Simulation summary

Within rVV10, WNb2S6 (C2/m) is found to have a ΔEf of -0.99 eV per atom.

Within DFT (PBEsol), Mo5TiN6 (I4/mmm) is found to have a ΔEf of -0.59 eV per atom.

Within r2SCAN+D3(BJ), SiSbSe3 (R-3) is found to have a ΔEf of -0.38 eV per atom.

GaTaO4 (C2/m) was studied in HSE06 hybrid DFT, where its ΔEf equals -2.52 eV per atom.

Within r2SCAN+D3(BJ)-ATM+SOC, InHgCuTe3 (Cm) (remark: doubtful: it includes the strain energy of another functional's geometry) is found to have a ΔEf of -0.29 eV per atom.

VZr2C (P63/mmc) was studied in HSE06 hybrid DFT (remark: doubtful: it includes the strain energy of another functional's geometry), where its ΔEf equals -0.38 eV per atom.

Within r2SCAN meta-GGA, Zn2Pb3S5 (C2/m) is found to have a ΔEf of -0.65 eV per atom.

Within DFT (PBEsol), Cd3Mg2STe4 (R3m) is found to have a ΔEf of -0.62 eV per atom.

ZnCdSi2As4 (I-4) was studied in HSE06 hybrid DFT, where its ΔEf equals -0.24 eV per atom.

Within MACE-MPA-0 (machine-learned potential), NbCoTe2 (Cmce) (remark: doubtful: it includes the strain energy of another functional's geometry) is found to have a ΔEf of -0.40 eV per atom.

Within MACE-MPA-0 (machine-learned potential), BaAu2Sn (R-3m) is found to have a ΔEf of -0.57 eV per atom.

Within r2SCAN+SOC, Cu2SrAs2 (P4/nmm) (remark: doubtful: it includes the strain energy of another functional's geometry) is found to have a ΔEf of -0.62 eV per atom.

Within LAK, RuBaO4 (I41/a) (remark: not the ground state; doubtful: it includes the strain energy of another functional's geometry) is found to have a ΔEf of -1.97 eV per atom.

NbTaC (P3m1) was studied in DFT (PBEsol), where its ΔEf equals -0.61 eV per atom.

Within PET-MAD-S 1.6 (machine-learned potential), GaPd2SrSi (P4/nmm) is found to have a ΔEf of -0.78 eV per atom.

Within r2SCAN meta-GGA, Sc4YN5 (C2/m) is found to have a ΔEf of -2.14 eV per atom.

ZrHfI4Cl2 (C2) was studied in r2SCAN+D3(BJ), where its ΔEf equals -1.56 eV per atom.

Within DFT (PBEsol), In2ZnCu2SeS4 (Cm) is found to have a ΔEf of -0.54 eV per atom.

Within r2SCAN+SOC, BaAs2Te2Se6 (P-1) (remark: doubtful: it includes the strain energy of another functional's geometry) is found to have a ΔEf of -0.43 eV per atom.

WCoCa2O6 (Fm-3m) was studied in r2SCAN meta-GGA, where its ΔEf equals -2.52 eV per atom.

Within PET-OMAD-S (machine-learned potential), AuAg7Ge2Sb (Cm) is found to have a ΔEf of 0.05 eV per atom.

Within r2SCAN meta-GGA, LaSO (Cmce) is found to have a ΔEf of -2.95 eV per atom.

A free-standing 2D crystal of Sn2CaBr6 (C2/m) (layer number N = 1) was studied in r2SCAN+rVV10, where its ΔEf equals -1.44 eV per atom.

Ga2Al2La3 (Immm) was studied in r2SCAN meta-GGA, where its ΔEf equals -0.60 eV per atom.